DFT results

| Crystal | Case | Theory | Remark | E − 0.5 E(perovskite SrTiO3) − 0.5 E(perovskite SrZrO3) [meV per formula unit] |
|---|---|---|---|---|
| perovskite SrTiO3/SrZrO3 (001) superlattice | alternating 1 and 1 cation planes, zero stress | HSE06 on r2SCAN+rVV10 geometries | not checked against measurements | 70.2 |